{"compound": "F-modified α-quartz SiO2(0001) with F in place of 6.3 OH per nm², on a surface of 9.7 geminal silanols per nm²", "system": "1.44 nm² surface cell", "method": "r²SCAN+rVV10", "highest occupied level of the slab (relative to vacuum) [eV]": -8.85, "lowest unoccupied level of the slab (relative to vacuum) [eV]": -2.33}
{"compound": "H-terminated Si(100)-(2×1), one H per dimer atom, after substituting Cl for 0.8 H per nm²", "system": "1.18 nm² surface cell", "method": "r²SCAN+rVV10", "remark": "this method missed its lab check on level shifts", "highest occupied level of the slab (relative to vacuum) [eV]": -5.42, "lowest unoccupied level of the slab (relative to vacuum) [eV]": -3.99}
{"compound": "β-Si3N4(0001) surface with 6.0 NH2 groups and 6.0 NH groups per nm²", "system": "etch step (*N)2SiF2 + HF(g) + MeOH(g) → (*N)SiF3 + *NH + CH3OH(g) (HF breaking the Si-N back bond, with MeOH as the proton's relay; once the site has reacted with 1 HF; the site also has a dative bond to *NH2), 1.50 nm² surface cell", "method": "r²SCAN+rVV10", "highest occupied level of the slab (before the step, relative to vacuum) [eV]": -4.59, "lowest unoccupied level of the slab (before the step, relative to vacuum) [eV]": -0.72, "highest occupied level of the slab (after the step, with any gaseous product gone, relative to vacuum) [eV]": -4.53, "lowest unoccupied level of the slab (after the step, with any gaseous product gone, relative to vacuum) [eV]": -0.58}